DFT results

Si2N2O (Cmc21) by MACE-MPA-0+D3(BJ) (machine-learned potential) => incompressibility 100 GPa
Mn$_2$Fe$_5$Co (C2/m) by PET-OMat-S (machine-learned potential) => incompressibility 147 GPa
Ti$_2$HgSn (Pmmm) by PET-OMat-S (machine-learned potential) => incompressibility 101 GPa
W2Ag (Fmmm) by MACE-MPA-0 (machine-learned potential) => incompressibility 155 GPa
ordered BaSi$_{1.75}$Ge$_{0.25}$ (C2) by PET-OMat-S (machine-learned potential) => incompressibility 46 GPa
CoCu (C2/m) by MEAM (force field) => incompressibility 171 GPa
Sr$_3$Zn$_6$Sb$_5$As (P31m) by PET-OMAD-S (machine-learned potential) => incompressibility 48 GPa
In$_3$Ga$_4$P$_2$As$_5$ (R3m) by PET-OMAD-S (machine-learned potential) => incompressibility 62 GPa
ordered PbSe$_{0.5}$S$_{0.5}$ (P4/mmm) by SCAN => incompressibility 57 GPa
K2Bi2SnS6 (P-31m) by DFT (LDA) => incompressibility 36 GPa
MnVCS (P3m1) by PET-OMat-S (machine-learned potential) => incompressibility 176 GPa
Si$_2$AsP$_3$O$_{14}$ (P1) by MACE-MPA-0 (machine-learned potential) => incompressibility 148 GPa
ordered Ge$_{2.5}$Si$_{0.5}$N$_4$ (F$\bar{4}$3m) by MACE-MPA-0 (machine-learned potential) => incompressibility 211 GPa
diamond cubic Si (Fd-3m) by DFT-PBEsol => incompressibility 94 GPa; vs experimental value: bulk modulus 98.8 GPa (300 K)
CdAsSe$_3$ (R$\bar{3}$) by r2SCAN+D3(BJ) => incompressibility 28 GPa
ordered Si$_{0.5}$Sn$_{0.5}$ (Fm$\bar{3}$m) by DFT (r2SCAN) => incompressibility 74 GPa
K2Na2H4Se3S (Cm) by PET-OMat-S+D3(BJ) (machine-learned potential) => incompressibility 15 GPa
ordered AlAs$_{0.5}$Sb$_{0.5}$ (P3m1) by PET-OMAD-S (machine-learned potential) => incompressibility 57 GPa
ordered GaTe$_{0.5}$Se$_{0.5}$ (P3m1) by PET-OMat-S+D3(BJ) (machine-learned potential) => incompressibility 29 GPa
ordered W$_{0.5}$Mo$_{0.5}$N (P6$_3$/mmc) by PET-MAD-S 1.6 (machine-learned potential) => incompressibility 299 GPa
ordered NbBr$_{1.5}$Cl$_{2.5}$ (P1) by PET-MAD-S 1.6+D3(BJ) (machine-learned potential) => incompressibility 17 GPa
Ba2RuSnO6 (No. 225) by SevenNet-0 (machine-learned potential) => incompressibility 138 GPa
FeCoO$_2$ (P4/mmm) by DFT-PBEsol (remark: not the ground state) => incompressibility 198 GPa
Sn$_2$Si$_3$Ge$_5$C$_{10}$ (C2) by MACE-MPA-0 (machine-learned potential) => incompressibility 175 GPa